First-principles data

1. gaseous Nb(NtBu)F2, name: (tert-butylimido)difluoroniobium: ωB97M-V//ωB97X-D3(BJ) Nb 4d character of the excess-electron orbital in the relaxed anion 59 %, Nb 5s character of the excess-electron orbital in the relaxed anion 38 %, RMS radius of the excess-electron orbital in the relaxed anion 1.8 Å
2. gaseous NbCl5(NH3), name: amminepentachloroniobium: ωB97M-V//ωB97X-D3(BJ) Nb 4d character of the excess-electron orbital in the relaxed anion 68 %, Cl 3p character of the excess-electron orbital in the relaxed anion 25 %, excess-electron MO fraction outside the free atoms' occupied AO shells (optimized anion) 6 %, RMS radius of the excess-electron orbital in the relaxed anion 1.6 Å